Calculated properties

La2C3 (I-43d); PBE; a-axis length: 8.822 angstrom; theoretical density: 6.072 g cm⁻³; mean NN distance: 1.879 angstrom; shortest center-to-vertex distance in the La coordination polyhedron: 2.707 angstrom; maximum first-shell La–neighbour separation r$_{max}$: 3.005 angstrom [experimental value: a = 8.818 Å (Pu2C3 type), density 6.078 g/cm³ (X-ray)]
tetragonal NbWAl$_{6}$ (P4/mmm, #123), at 16 GPa; PBEsol; mean atomic volume: 13.9 Å³/atom
hexagonal TiMoN$_{2}$ (P6$_{3}$/mmc, #194), biaxial ε$_{∥}$ = -2%, (0001) plane; PBEsol; near-Fermi-level density of states (DOS, window half-width ≈ 0.2 eV): 0.564 states/eV per atom; elastic strain energy: 18.14 meV per atom; mean in-plane stress (negative in compression): -15.27 GPa
rhombohedral BaAu$_{4}$As$_{2}$ (R$\bar{3}$m, #166); revTPSS; near-Fermi-level density of states (DOS, window half-width ≈ 0.2 eV): 0.241 states/eV per atom
cubic ZnMn$_{2}$Se$_{4}$ (Fd$\bar{3}$m, #227); PBE; formation enthalpy: -0.50 eV/atom
hexagonal InAlS$_{3}$ (P6$_{3}$/mmc, #194), -1% [11$\bar{2}$0] uniaxial strain; LDA; elastic strain energy: 0.419 meV per atom; uniaxial stress (+ tensile, − compressive): -0.679 GPa
rhombohedral Ga$_{4}$Al$_{3}$N$_{3}$As$_{4}$ (R3m, #160); PET-MAD-S 1.6 (machine-learned potential); wavenumber of the lowest-lying optical phonon at the Brillouin zone centre (negative if imaginary): 39.99 1/cm
rhombohedral MgCdZn$_{3}$O$_{5}$ (R3m, #160); r²SCAN; calculated min. direct gap: 0.834 eV
ordered GaTe$_{0.5}$Se$_{0.5}$, freestanding sheet; WC; calculated band gap: 1.16 eV
trigonal ordered MgSe$_{0.25}$Te$_{0.75}$ (P3m1, #156), +1.5% (0001) biaxial strain, out-of-plane dimension fixed; PBE; elastic strain energy: 3.664 meV per atom; mean in-plane stress (negative in compression): 1.169 GPa
rhombohedral Cs$_{4}$ZrGeCl$_{12}$ (R$\bar{3}$m, #166); HSE06; calculated band gap: 3.97 eV
WAsBr (P63mc); optB86b-vdW; calculated band gap: 0.58 eV